Calculated properties

When Cs2NbOBr5 [Cmcm] is calculated with r2SCAN meta-GGA, the net spin moment is 0.0 Bohr magnetons per atom.